Relaxed structures from a DFT study of La on Si's site near the interface of Si4O5N2 on Si(001)

They can include metastable forms and reference structures, such as a clean host or a free molecule. Learned potentials proposed many of the starting structures, and made any amorphous part.

A periodic cell (H6LaN22O54Si153, charge -1), relaxed in r2SCAN:
236
Lattice="11.5491 0 0 0 11.5491 0 -0.5436 -0.5228 28.8671" pbc="T T T"
O 10.929 7.397 0.261
O 3.293 11.341 0.34
O 10.674 4.246 0.358
O 0.362 11.369 0.363
Si 2.128 3.484 0.546
Si 10.273 11.462 0.547
O 5.164 6.063 0.619
Si 4.937 11.292 0.636
Si 4.565 7.568 0.661
Si 5.216 3.334 0.849
Si 9.237 3.865 0.907
Si 2.256 7.586 1.024
Si 9.472 7.477 1.068
Si 1.834 11.374 1.151
O 5.542 8.114 1.849
Si 9.474 1.753 1.958
Si 1.714 5.489 1.95
Si 9.516 9.612 2.004
Si 5.427 5.281 2.08
Si 5.457 1.495 2.159
Si 1.816 1.85 2.252
Si 5.508 9.7 2.309
Si 9.23 5.62 2.406
Si 1.801 9.426 2.383
Si 7.515 1.705 3.358
Si 11.358 5.581 3.431
Si 7.577 9.683 3.436
Si 11.336 1.855 3.454
Si 3.551 5.57 3.484
Si 11.324 9.471 3.534
Si 7.262 5.688 3.553
Si 3.661 1.734 3.652
Si 3.658 9.577 3.756
Si 7.448 3.672 4.78
Si 11.327 7.508 4.829
Si 7.426 7.674 4.798
Si 11.347 11.453 4.817
Si 7.527 -0.068 4.897
Si 3.664 3.707 4.918
Si 11.349 3.723 4.87
Si 3.656 7.514 4.879
Si 3.617 11.455 5.072
Si 9.456 -0.107 6.221
Si 1.716 3.691 6.247
Si 5.595 3.681 6.244
Si 9.388 3.71 6.18
Si 1.704 7.546 6.204
Si 9.38 7.547 6.161
Si 5.567 7.583 6.241
Si 1.648 -0.114 6.28
Si 5.608 11.416 6.277
Si 9.422 9.481 7.538
Si 1.702 1.788 7.626
Si 5.589 1.773 7.619
Si 9.433 1.798 7.585
Si 1.722 5.634 7.589
Si 5.615 5.633 7.577
Si 9.396 5.636 7.555
Si 1.687 9.477 7.561
Si 5.563 9.487 7.613
Si 3.65 1.751 8.944
Si 3.669 5.631 8.935
Si 11.334 5.63 8.936
Si 3.606 9.495 8.919
Si 7.512 9.482 8.929
Si 11.336 9.483 8.925
Si 7.513 1.755 8.951
Si 11.344 1.778 8.972
Si 7.511 5.629 8.958
Si -0.19 -0.164 10.326
Si 3.635 -0.167 10.312
Si 7.507 -0.166 10.328
Si -0.189 3.693 10.304
Si 3.666 3.674 10.275
Si 7.508 3.677 10.277
Si -0.188 7.58 10.285
Si 3.639 7.586 10.279
Si 7.517 7.574 10.293
Si 1.756 3.646 11.646
Si 9.421 3.633 11.619
Si 5.589 3.673 11.628
Si 5.571 7.646 11.619
Si 9.449 7.592 11.637
Si 1.743 -0.18 11.706
Si 5.554 -0.174 11.672
Si 9.439 -0.168 11.689
Si 1.729 7.542 11.671
Si 9.469 5.598 12.845
Si 5.536 5.677 12.848
Si 5.565 1.748 13.013
Si 1.746 5.568 12.973
Si 1.737 1.744 13.069
Si 9.432 1.749 13.054
Si 1.794 9.444 13.087
Si 5.612 9.505 13.116
Si 9.44 9.478 13.079
Si 7.509 5.755 14.049
Si -0.226 5.405 14.246
Si 3.698 5.645 14.304
Si -0.197 1.684 14.436
Si 7.477 1.707 14.384
Si 3.681 1.791 14.426
Si -0.16 9.39 14.399
Si 3.71 9.432 14.525
Si 7.553 9.598 14.522
Si 7.333 3.839 15.291
Si -0.127 7.328 15.518
Si 7.533 7.522 15.603
Si 3.619 3.776 15.739
Si -0.185 -0.264 15.799
Si 3.752 -0.124 15.798
Si -0.27 3.579 15.832
Si 3.75 7.442 15.865
Si 7.627 -0.039 16.052
Si 9.07 3.821 16.756
Si 5.624 4.423 16.797
Si 9.495 7.035 16.774
Si 1.701 6.811 16.882
Si 1.76 0.189 16.974
H 1.734 1.686 16.965
Si 1.707 4.325 17.046
Si 5.789 6.772 16.965
Si 5.59 -0.074 17.302
N 9.297 5.384 17.429
Si 9.686 -0.088 17.468
O 8.306 2.712 17.777
O 1.409 7.743 18.199
O 5.387 10.074 18.199
O 6.043 3.925 18.34
N 5.649 1.312 18.416
N 9.793 7.592 18.4
O 9.465 10.179 18.436
O 10.251 1.034 18.548
O 1.987 3.686 18.539
O 6.294 6.933 18.527
Si 6.896 2.566 18.596
Si 9.72 5.974 18.96
Si 1.861 -0.086 19.288
Si 9.403 8.888 19.404
O 11.141 5.414 19.494
O 3.455 8.611 19.541
Si 4.451 9.897 19.542
N 3.568 -0.153 19.588
Si 1.845 8.315 19.633
Si 4.536 1.277 19.779
N 1.06 1.448 19.918
Si 7.156 7.033 19.904
N 1.189 9.933 19.876
Si 10.891 1.242 20.046
Si 1.926 3.005 20.017
N 7.818 8.636 20.009
O 7.38 2.302 20.105
N 8.515 5.919 20.146
N 3.489 2.487 20.551
O 1.387 7.073 20.661
O 10.413 8.956 20.72
O 7.574 -0.319 20.777
O 10.108 2.42 20.838
Si 0.47 5.678 20.847
O 5.437 9.672 20.805
O 10.718 -0.084 20.96
O 1.336 4.255 20.969
H 6.17 6.811 20.961
Si 7.044 9.724 21.061
Si -0.004 10.081 21.1
Si 7.03 1.154 21.219
N 5.355 1.097 21.327
Si 9.061 5.645 21.755
H 2.888 0.496 22.064
Si 3.876 1.577 22.063
N 10.792 5.868 22.079
Si 9.221 2.646 22.204
O 8.637 4.146 22.182
O 7.954 1.644 22.443
O 0.863 10.029 22.477
O 8.157 6.696 22.59
O 7.377 9.276 22.596
Si 7.301 7.834 23.342
O 5.717 7.451 23.389
O 10.148 2.43 23.474
O 3.968 2.019 23.624
Si 11.016 6.134 23.793
H 1.23 4.624 23.878
O -0.174 0.168 23.955
Si 1.087 10.731 23.957
O 10.802 7.696 24.227
O 3.33 8.155 24.323
O 2.458 -0.013 24.351
H 7.145 4.433 24.41
N 0.928 5.465 24.355
O 9.68 5.472 24.496
Si 10.739 1.469 24.635
Si 4.79 7.555 24.715
Si 3.582 1.042 24.918
N 7.905 7.784 24.944
N 0.94 9.467 25.079
N 7.202 4.972 25.265
O 4.912 0.233 25.404
O 4.698 6.075 25.404
Si 8.466 6.133 25.37
Si 10.963 8.794 25.426
O 0.183 2.34 25.469
Si 2.28 8.531 25.531
O 9.829 9.947 25.478
O 9.464 0.976 25.616
N 5.459 8.662 25.854
Si 1.397 5.597 26.042
N 7.338 10.63 26.026
O 3.145 1.984 26.142
Si 7.141 8.896 26.054
Si 5.799 5.191 26.234
O 1.956 7.119 26.209
Si 8.981 -0.454 26.259
O 2.564 4.528 26.426
Si 5.949 -0.046 26.649
O 3.026 9.453 26.622
N 5.166 3.729 26.861
O 10.934 8.121 26.886
Si 3.445 3.322 27.04
La 10.446 3.389 27.035
N 0.079 5.461 27.041
N 8.983 6.207 26.993
Si 4.498 9.142 27.187
O 6.489 1.345 27.278
O 6.376 6.086 27.475
Si 10.586 6.648 27.516
O 7.556 8.44 27.563
O 9.231 -0.401 27.87
N 5.134 10.58 27.904
Si 6.172 2.799 27.97
Si 7.712 6.856 27.982
O 0.685 2.581 28.173
O 4.381 7.925 28.228
O 7.659 3.353 28.421
H 1.236 7.388 28.537
N 3.216 3.004 28.745

A periodic cell (H6LaN22O54Si153, net moment 1 μB), relaxed in r2SCAN:
236
Lattice="11.5491 0 0 0 11.5491 0 -0.5436 -0.5228 28.8671" pbc="T T T"
O 10.667 4.249 0.347
O 10.929 7.41 0.26
O 0.356 11.383 0.377
O 3.289 11.356 0.353
Si 2.121 3.481 0.522
Si 10.263 11.478 0.538
O 5.158 6.068 0.618
Si 4.939 11.305 0.627
Si 4.564 7.576 0.652
Si 5.209 3.339 0.835
Si 9.23 3.878 0.89
Si 2.254 7.593 1.012
Si 9.469 7.49 1.057
Si 1.829 11.387 1.147
O 5.543 8.126 1.84
Si 9.464 1.766 1.961
Si 1.709 5.498 1.965
Si 9.504 9.623 2.005
Si 5.422 5.287 2.075
Si 5.455 1.507 2.161
Si 1.805 1.866 2.27
Si 5.505 9.706 2.309
Si 9.23 5.635 2.403
Si 1.793 9.427 2.388
Si 7.509 1.716 3.362
Si 11.35 5.583 3.43
Si 7.571 9.693 3.439
Si 11.323 1.868 3.454
Si 3.55 5.569 3.483
Si 7.26 5.69 3.547
Si 11.312 9.487 3.528
Si 3.659 1.742 3.651
Si 3.651 9.582 3.754
Si 7.443 3.682 4.785
Si 11.324 7.518 4.827
Si 7.424 7.68 4.794
Si 11.341 11.46 4.823
Si 7.524 -0.058 4.899
Si 3.659 3.714 4.927
Si 11.34 3.734 4.88
Si 3.652 7.517 4.879
Si 3.613 -0.092 5.074
Si 9.448 -0.095 6.224
Si 1.711 3.698 6.249
Si 5.592 3.688 6.247
Si 9.381 3.718 6.184
Si 1.699 7.553 6.2
Si 5.567 7.588 6.236
Si 9.375 7.557 6.157
Si 1.642 -0.103 6.281
Si 5.604 11.427 6.277
Si 9.419 9.49 7.537
Si 1.698 1.797 7.629
Si 5.583 1.781 7.622
Si 9.429 1.808 7.589
Si 1.716 5.642 7.589
Si 5.606 5.642 7.576
Si 9.393 5.646 7.553
Si 1.686 9.485 7.559
Si 5.561 9.495 7.608
Si 3.645 1.758 8.946
Si 3.664 5.64 8.934
Si 11.328 5.64 8.935
Si 3.605 9.502 8.916
Si 7.508 9.491 8.926
Si 11.332 9.491 8.922
Si 7.508 1.762 8.952
Si 11.339 1.786 8.973
Si 7.506 5.639 8.954
Si -0.192 -0.156 10.323
Si 3.632 -0.16 10.31
Si 7.503 -0.158 10.326
Si -0.192 3.703 10.301
Si 3.66 3.683 10.273
Si 7.502 3.687 10.273
Si -0.191 7.588 10.283
Si 3.634 7.594 10.277
Si 7.512 7.583 10.289
Si 9.416 3.643 11.614
Si 1.752 3.655 11.645
Si 5.585 3.684 11.625
Si 9.445 7.602 11.633
Si 5.567 7.655 11.617
Si 1.74 -0.173 11.704
Si 5.551 -0.166 11.67
Si 9.436 -0.16 11.685
Si 1.725 7.552 11.67
Si 9.465 5.607 12.84
Si 5.53 5.686 12.845
Si 5.561 1.757 13.008
Si 9.429 1.757 13.048
Si 1.742 5.578 12.97
Si 1.734 1.752 13.066
Si 1.791 9.453 13.086
Si 5.608 9.514 13.114
Si 9.436 9.487 13.076
Si 7.504 5.765 14.045
Si -0.231 5.414 14.243
Si 3.693 5.655 14.303
Si -0.201 1.692 14.432
Si 7.474 1.715 14.38
Si 3.678 1.799 14.423
Si -0.164 9.399 14.397
Si 3.707 9.441 14.524
Si 7.549 9.608 14.519
Si 7.329 3.847 15.286
Si -0.131 7.337 15.515
Si 7.529 7.531 15.599
Si 3.616 3.785 15.735
Si -0.187 -0.255 15.795
Si 3.749 -0.114 15.796
Si -0.273 3.588 15.828
Si 3.746 7.451 15.863
Si 7.625 -0.03 16.048
Si 9.066 3.829 16.753
Si 5.621 4.432 16.795
Si 9.491 7.042 16.771
Si 1.697 6.821 16.88
Si 1.758 0.199 16.972
H 1.728 1.696 16.954
Si 1.704 4.334 17.043
Si 5.785 6.782 16.964
Si 5.588 -0.065 17.301
N 9.294 5.391 17.424
Si 9.684 -0.078 17.467
O 8.303 2.719 17.77
O 1.404 7.753 18.195
O 5.385 10.083 18.194
O 6.043 3.934 18.335
N 5.648 1.321 18.412
N 9.788 7.6 18.395
O 9.46 10.187 18.429
O 10.249 1.043 18.544
O 1.984 3.694 18.534
O 6.292 6.942 18.522
Si 6.895 2.575 18.595
Si 9.716 5.982 18.956
Si 1.86 -0.076 19.287
Si 9.399 8.897 19.4
O 11.138 5.423 19.49
O 3.453 8.619 19.534
Si 4.449 9.906 19.538
N 3.567 -0.144 19.584
Si 1.843 8.325 19.63
Si 4.535 1.287 19.776
N 1.059 1.457 19.914
Si 7.152 7.042 19.901
N 1.187 9.943 19.872
Si 10.889 1.251 20.044
Si 1.924 3.014 20.013
N 7.815 8.645 20.006
O 7.38 2.312 20.103
N 8.512 5.927 20.142
N 3.488 2.497 20.547
O 1.384 7.083 20.657
O 10.411 8.965 20.714
O 7.572 -0.31 20.774
O 10.108 2.43 20.836
Si 0.468 5.688 20.84
O 5.434 9.681 20.802
O 10.716 -0.075 20.957
O 1.335 4.266 20.965
H 6.168 6.819 20.96
Si 7.041 9.734 21.057
Si -0.007 10.089 21.095
Si 7.029 1.163 21.217
N 5.354 1.108 21.325
Si 9.059 5.652 21.749
H 2.885 0.507 22.063
Si 3.875 1.588 22.058
N 10.79 5.877 22.076
Si 9.22 2.654 22.2
O 8.637 4.154 22.183
O 7.955 1.652 22.441
O 0.858 10.035 22.473
O 8.158 6.699 22.595
O 7.375 9.284 22.593
Si 7.299 7.842 23.335
O 5.715 7.459 23.387
O 10.149 2.441 23.473
O 3.966 2.028 23.622
Si 11.014 6.145 23.786
H 1.271 4.676 23.853
Si 1.083 10.737 23.949
O -0.178 0.173 23.956
O 10.79 7.704 24.226
O 2.454 -0.008 24.349
O 3.325 8.162 24.324
H 7.146 4.441 24.408
N 0.926 5.484 24.357
O 9.686 5.475 24.504
Si 10.734 1.476 24.63
Si 4.786 7.564 24.708
Si 3.577 1.047 24.908
N 7.9 7.791 24.941
N 0.935 9.473 25.075
N 7.204 4.976 25.265
O 4.908 0.241 25.402
O 4.696 6.084 25.402
Si 8.465 6.143 25.363
Si 10.958 8.803 25.421
O 0.171 2.344 25.478
Si 2.276 8.541 25.529
O 9.824 9.955 25.479
O 9.455 0.988 25.611
N 5.456 8.671 25.851
Si 1.396 5.613 26.04
Si 7.139 8.903 26.048
N 7.334 10.638 26.026
O 3.14 1.987 26.139
Si 5.798 5.201 26.226
O 1.96 7.131 26.222
Si 8.976 -0.442 26.25
O 2.559 4.537 26.425
Si 5.946 -0.037 26.641
O 3.02 9.467 26.621
N 5.161 3.738 26.855
O 10.931 8.133 26.885
Si 3.442 3.329 27.021
La 10.429 3.418 27.001
N 0.082 5.473 27.046
N 8.981 6.214 26.99
Si 4.493 9.152 27.178
O 6.487 1.352 27.277
O 6.372 6.089 27.476
Si 10.584 6.661 27.51
O 7.551 8.449 27.561
O 9.229 -0.386 27.866
N 5.129 10.59 27.902
Si 6.165 2.807 27.957
Si 7.707 6.864 27.972
O 0.661 2.576 28.172
O 4.375 7.939 28.227
O 7.646 3.366 28.419
H 1.232 7.396 28.526
N 3.207 3.008 28.737

A periodic cell (H6LaN22O54Si153, charge -1), relaxed in r2SCAN:
236
Lattice="11.5491 0 0 0 11.5491 0 -0.5436 -0.5228 28.8671" pbc="T T T"
O 10.849 7.417 0.197
O 0.496 11.206 0.252
O 3.346 11.283 0.339
Si 10.408 11.256 0.49
O 5.174 6.051 0.597
Si 4.985 11.274 0.644
O 9.618 2.709 0.73
Si 2.082 3.556 0.73
Si 4.588 7.562 0.663
Si 5.106 3.311 0.775
Si 9.412 7.449 1.047
Si 2.29 7.579 1.049
Si 8.322 3.738 1.105
Si 1.897 11.31 1.14
O 5.596 8.099 1.829
Si 9.751 1.508 1.893
Si 5.488 5.236 2.033
Si 9.554 9.542 2.003
Si 5.506 1.499 2.105
Si 1.825 5.529 2.085
Si 1.905 1.783 2.28
Si 9.361 5.533 2.261
Si 5.576 9.682 2.303
Si 1.858 9.405 2.424
Si 7.63 1.847 3.123
Si 11.407 5.548 3.441
Si 7.633 9.714 3.441
Si 11.456 1.789 3.496
Si 3.682 5.572 3.539
Si 7.382 5.695 3.467
Si 11.365 9.429 3.538
Si 3.758 1.689 3.653
Si 3.735 9.556 3.768
Si 7.513 3.691 4.722
Si 7.608 0.046 4.797
Si 11.364 7.477 4.839
Si 7.495 7.672 4.756
Si 11.401 11.396 4.846
Si 3.728 3.672 4.919
Si 11.397 3.689 4.874
Si 3.733 7.511 4.912
Si 3.699 11.431 5.088
Si 9.48 -0.108 6.201
Si 1.771 3.68 6.241
Si 5.673 3.675 6.219
Si 9.423 3.701 6.163
Si 1.754 7.528 6.203
Si 9.418 7.542 6.161
Si 5.656 7.577 6.238
Si 5.716 11.427 6.241
Si 1.716 11.412 6.284
Si 9.435 5.626 7.546
Si 9.458 9.486 7.529
Si 1.743 1.776 7.619
Si 5.646 1.771 7.601
Si 9.469 1.792 7.573
Si 1.767 5.621 7.588
Si 5.668 5.624 7.566
Si 1.736 9.46 7.564
Si 5.637 9.499 7.589
Si 3.698 1.753 8.927
Si 7.554 1.756 8.95
Si 3.717 5.63 8.927
Si 11.37 5.629 8.929
Si 3.668 9.493 8.899
Si 7.559 9.486 8.933
Si 11.373 9.485 8.915
Si 11.379 1.779 8.959
Si 7.552 5.624 8.959
Si -0.163 -0.16 10.317
Si 3.668 -0.165 10.296
Si 7.538 -0.16 10.33
Si -0.162 3.694 10.296
Si 3.697 3.674 10.268
Si 7.536 3.676 10.281
Si -0.16 7.583 10.277
Si 3.678 7.589 10.269
Si 7.547 7.574 10.291
Si 9.449 3.639 11.619
Si 1.781 3.654 11.638
Si 5.612 3.679 11.631
Si 9.477 7.6 11.635
Si 5.599 7.651 11.619
Si 1.771 -0.171 11.693
Si 5.577 -0.165 11.668
Si 9.468 -0.157 11.689
Si 1.759 7.553 11.659
Si 9.489 5.607 12.843
Si 5.548 5.685 12.851
Si 5.573 1.754 13.017
Si 1.762 5.58 12.964
Si 1.751 1.753 13.063
Si 9.449 1.758 13.058
Si 1.808 9.457 13.079
Si 5.624 9.517 13.114
Si 9.457 9.489 13.077
Si 7.525 5.765 14.044
Si -0.21 5.425 14.248
Si 3.702 5.662 14.305
Si -0.183 1.702 14.44
Si 7.485 1.718 14.383
Si 3.683 1.805 14.432
Si -0.146 9.409 14.4
Si 3.717 9.451 14.523
Si 7.563 9.616 14.517
Si 7.331 3.851 15.287
Si -0.126 7.35 15.524
Si 7.533 7.539 15.591
Si 3.611 3.796 15.743
Si -0.188 -0.245 15.804
Si 3.739 -0.109 15.808
Si -0.268 3.601 15.836
Si 3.737 7.464 15.864
Si 7.618 -0.023 16.057
Si 9.062 3.842 16.756
Si 5.619 4.442 16.79
Si 9.486 7.062 16.773
Si 1.69 6.85 16.907
Si 5.777 6.793 16.943
Si 1.747 0.19 17
H 1.732 1.688 17
Si 1.7 4.355 17.056
Si 5.573 -0.053 17.311
N 9.281 5.41 17.421
Si 9.672 -0.058 17.468
O 8.293 2.743 17.785
O 1.382 7.794 18.218
O 5.354 10.101 18.213
O 6.03 3.951 18.339
N 5.631 1.337 18.424
N 9.764 7.619 18.407
O 9.454 10.213 18.445
O 10.231 1.081 18.538
O 1.969 3.71 18.549
O 6.266 6.968 18.506
Si 6.882 2.593 18.601
Si 9.684 5.998 18.956
Si 1.829 -0.06 19.324
Si 9.371 8.919 19.408
O 11.107 5.435 19.485
N 3.541 -0.119 19.606
O 3.411 8.648 19.568
Si 4.415 9.927 19.555
Si 1.8 8.35 19.667
Si 4.514 1.309 19.785
N 1.027 1.478 19.936
Si 7.115 7.061 19.887
Si 10.853 1.294 20.042
Si 1.898 3.034 20.027
N 7.782 8.662 20.004
N 1.158 9.97 19.958
O 7.364 2.326 20.111
N 8.464 5.933 20.128
N 3.463 2.518 20.559
O 1.333 7.098 20.679
O 10.362 9 20.739
O 7.541 -0.297 20.777
Si 0.419 5.697 20.847
O 5.403 9.7 20.817
O 10.633 -0.031 20.941
O 10.091 2.474 20.856
H 6.118 6.84 20.934
O 1.296 4.282 20.974
Si 7.01 9.748 21.061
Si -0.083 10.146 21.135
Si 7.01 1.178 21.225
N 5.334 1.135 21.336
Si 8.988 5.658 21.741
H 2.862 0.527 22.073
Si 3.851 1.608 22.067
N 10.717 5.879 22.056
Si 9.199 2.673 22.225
O 8.577 4.16 22.188
O 7.944 1.653 22.449
O 8.07 6.711 22.564
O 7.338 9.299 22.596
O 0.674 10.201 22.569
Si 7.23 7.853 23.329
O 5.637 7.497 23.366
O 10.121 2.461 23.504
O 3.933 2.048 23.631
Si 10.922 6.155 23.762
H 1.022 4.558 23.916
O 10.758 7.732 24.146
Si 1.029 10.826 24.052
O 2.488 -0.05 24.346
O -0.064 0.417 24.275
N 0.808 5.454 24.338
O 3.224 8.173 24.323
H 7.038 4.443 24.354
O 9.574 5.527 24.463
Si 4.695 7.588 24.683
Si 10.593 1.634 24.814
Si 3.552 1.054 24.909
N 7.824 7.787 24.938
N 0.865 9.503 25.104
N 7.082 4.974 25.214
O 4.575 6.099 25.346
O 4.889 0.284 25.414
Si 8.352 6.127 25.351
Si 10.877 8.821 25.353
O 9.763 9.992 25.35
Si 2.179 8.523 25.542
O 9.309 1.001 25.672
O -0.239 2.649 25.776
N 5.377 8.678 25.831
Si 1.221 5.574 26.033
N 7.289 10.618 26.043
O 2.998 1.973 26.111
Si 7.059 8.888 26.054
Si 5.668 5.205 26.165
O 1.78 7.109 26.18
Si 8.933 11.068 26.25
O 2.395 4.515 26.405
Si 5.92 -0.032 26.65
O 2.944 9.412 26.65
N 4.998 3.741 26.756
O 10.767 8.131 26.802
Si 3.296 3.328 26.996
N 8.855 6.165 26.987
N -0.085 5.43 27.051
Si 4.436 9.15 27.181
O 6.455 1.381 27.25
O 6.247 6.1 27.404
La 10.099 3.454 27.459
Si 10.46 6.671 27.455
O 7.464 8.416 27.561
O 9.291 10.994 27.842
Si 6.003 2.84 27.858
N 5.106 10.582 27.882
Si 7.583 6.827 27.975
O 4.363 7.938 28.234
O 7.418 3.576 28.311
H 1.21 7.306 28.567
O 0.251 2.838 28.684
N 3.053 2.996 28.698

A periodic cell (H6LaN22O54Si153, net moment 1 μB), relaxed in r2SCAN:
236
Lattice="11.5491 0 0 0 11.5491 0 -0.5436 -0.5228 28.8671" pbc="T T T"
O 10.847 7.371 0.199
O 0.463 11.246 0.284
O 3.339 11.301 0.345
Si 10.376 11.284 0.502
O 5.159 6.051 0.592
Si 4.579 7.566 0.648
Si 4.98 11.275 0.636
Si 2.084 3.558 0.719
O 9.634 2.765 0.767
Si 5.11 3.315 0.772
Si 8.43 3.874 1.023
Si 9.401 7.462 1.02
Si 2.28 7.587 1.033
Si 1.886 11.324 1.144
O 5.577 8.093 1.828
Si 9.732 1.544 1.933
Si 5.46 5.248 2.034
Si 9.55 9.545 2.009
Si 5.512 1.503 2.105
Si 1.819 5.535 2.067
Si 1.907 1.794 2.281
Si 9.326 5.601 2.333
Si 5.556 9.677 2.299
Si 1.849 9.409 2.414
Si 7.626 1.769 3.221
Si 11.417 5.54 3.446
Si 7.616 9.687 3.43
Si 11.463 1.796 3.512
Si 3.661 5.574 3.544
Si 7.334 5.681 3.5
Si 11.362 9.428 3.538
Si 3.76 1.7 3.659
Si 3.72 9.558 3.766
Si 7.594 -0.017 4.835
Si 7.508 3.674 4.75
Si 11.353 7.478 4.84
Si 7.478 7.665 4.776
Si 11.398 11.394 4.849
Si 3.721 3.678 4.926
Si 11.394 3.689 4.889
Si 3.722 7.515 4.912
Si 3.685 11.434 5.083
Si 9.486 -0.106 6.214
Si 5.658 3.672 6.235
Si 9.424 3.702 6.181
Si 1.745 7.523 6.206
Si 9.41 7.536 6.168
Si 5.636 7.576 6.25
Si 1.768 3.681 6.254
Si 1.709 11.413 6.289
Si 5.687 11.426 6.258
Si 9.448 9.481 7.535
Si 1.737 1.775 7.626
Si 5.636 1.77 7.616
Si 9.464 1.793 7.587
Si 1.762 5.621 7.598
Si 5.662 5.624 7.577
Si 9.428 5.628 7.56
Si 1.728 9.458 7.564
Si 5.627 9.495 7.603
Si 3.688 1.751 8.938
Si 3.71 5.628 8.937
Si 11.366 5.628 8.938
Si 3.657 9.492 8.906
Si 7.551 9.485 8.942
Si 11.367 9.485 8.919
Si 7.547 1.755 8.96
Si 11.376 1.777 8.97
Si 7.545 5.624 8.969
Si -0.168 -0.163 10.324
Si 3.662 -0.168 10.304
Si 7.533 -0.162 10.338
Si -0.167 3.692 10.305
Si 3.692 3.672 10.275
Si 7.532 3.675 10.288
Si -0.166 7.583 10.282
Si 3.672 7.588 10.275
Si 7.542 7.574 10.3
Si 9.444 3.637 11.625
Si 1.777 3.652 11.645
Si 5.607 3.677 11.636
Si 9.473 7.599 11.641
Si 5.593 7.651 11.625
Si 1.766 -0.173 11.7
Si 5.572 -0.168 11.673
Si 9.464 -0.16 11.694
Si 1.753 7.553 11.664
Si 9.485 5.605 12.847
Si 5.544 5.683 12.854
Si 5.57 1.752 13.02
Si 1.757 5.579 12.968
Si 1.748 1.751 13.069
Si 9.446 1.756 13.062
Si 1.805 9.455 13.085
Si 5.621 9.516 13.119
Si 9.453 9.488 13.083
Si 7.52 5.764 14.047
Si -0.214 5.421 14.25
Si 3.698 5.659 14.307
Si -0.186 1.699 14.443
Si 7.482 1.715 14.385
Si 3.682 1.803 14.434
Si -0.15 9.407 14.404
Si 3.714 9.449 14.527
Si 7.559 9.616 14.522
Si 7.328 3.848 15.288
Si -0.129 7.346 15.523
Si 7.528 7.537 15.592
Si 3.61 3.794 15.744
Si -0.189 -0.247 15.807
Si 3.74 -0.11 15.809
Si -0.271 3.598 15.838
Si 3.735 7.461 15.864
Si 7.618 -0.024 16.06
Si 9.06 3.838 16.756
Si 5.617 4.439 16.792
Si 9.483 7.058 16.77
Si 1.688 6.844 16.903
Si 5.773 6.791 16.945
Si 1.748 0.194 16.997
H 1.732 1.692 16.99
Si 1.697 4.352 17.056
Si 5.574 -0.054 17.313
N 9.278 5.406 17.418
Si 9.672 -0.06 17.471
O 8.292 2.738 17.784
O 1.383 7.788 18.212
O 5.357 10.098 18.211
O 6.031 3.949 18.339
N 5.633 1.335 18.425
N 9.763 7.615 18.402
O 9.452 10.208 18.442
O 10.229 1.074 18.546
O 1.967 3.709 18.548
O 6.26 6.966 18.507
Si 6.882 2.591 18.603
Si 9.683 5.995 18.952
Si 1.832 -0.061 19.318
Si 9.371 8.914 19.404
O 11.105 5.43 19.483
N 3.542 -0.122 19.604
O 3.415 8.643 19.563
Si 4.417 9.924 19.553
Si 1.804 8.346 19.659
Si 4.515 1.307 19.784
N 1.03 1.475 19.935
Si 7.114 7.06 19.885
N 1.16 9.966 19.942
Si 10.857 1.285 20.048
Si 1.898 3.032 20.026
N 7.783 8.66 20.002
O 7.364 2.328 20.114
N 8.463 5.933 20.126
N 3.463 2.517 20.558
O 1.336 7.096 20.673
O 10.365 8.992 20.732
O 7.544 -0.295 20.774
Si 0.422 5.697 20.839
O 5.404 9.699 20.815
O 10.095 2.465 20.862
H 6.122 6.839 20.938
O 10.648 -0.039 20.954
O 1.296 4.281 20.975
Si 7.012 9.749 21.054
Si -0.074 10.132 21.124
Si 7.01 1.178 21.224
N 5.334 1.133 21.338
Si 8.991 5.656 21.734
H 2.861 0.526 22.074
Si 3.849 1.607 22.063
N 10.72 5.883 22.053
Si 9.196 2.671 22.221
O 8.579 4.16 22.186
O 7.943 1.652 22.451
O 8.077 6.703 22.572
O 7.342 9.3 22.591
O 0.703 10.153 22.552
Si 7.233 7.854 23.317
O 5.64 7.497 23.362
O 10.113 2.474 23.512
O 3.927 2.049 23.631
Si 10.927 6.157 23.755
H 1.105 4.622 23.859
Si 1.032 10.802 24.026
O -0.095 0.371 24.202
O 10.745 7.728 24.167
H 7.036 4.45 24.343
N 0.823 5.473 24.329
O 3.226 8.178 24.324
O 2.474 -0.048 24.35
O 9.589 5.513 24.47
Si 4.698 7.595 24.674
Si 10.617 1.605 24.774
Si 3.545 1.053 24.902
N 7.827 7.79 24.93
N 0.865 9.499 25.107
N 7.087 4.976 25.206
O 4.577 6.107 25.345
Si 8.359 6.131 25.333
O 4.885 0.286 25.414
Si 10.881 8.817 25.368
O 9.765 9.988 25.387
Si 2.184 8.528 25.544
O 9.341 1.01 25.681
O -0.152 2.586 25.73
N 5.383 8.687 25.823
Si 1.24 5.584 26.017
Si 7.065 8.898 26.038
N 7.292 10.63 26.038
O 3.004 1.971 26.116
Si 5.672 5.213 26.153
O 1.798 7.114 26.196
Si 8.934 -0.468 26.257
O 2.404 4.519 26.404
Si 5.92 -0.027 26.642
O 2.948 9.42 26.651
N 5.004 3.746 26.754
O 10.782 8.128 26.823
Si 3.301 3.327 26.987
N -0.077 5.426 27.026
N 8.858 6.167 26.974
O 6.463 1.386 27.249
Si 4.442 9.156 27.172
La 10.167 3.432 27.347
O 6.249 6.098 27.404
Si 10.464 6.66 27.448
O 7.468 8.425 27.55
Si 6.003 2.842 27.842
Si 7.585 6.837 27.949
N 5.108 10.589 27.881
O 9.262 11.033 27.86
O 4.373 7.945 28.229
O 7.43 3.59 28.286
H 1.191 7.311 28.555
O 0.259 2.837 28.665
N 3.064 2.996 28.697
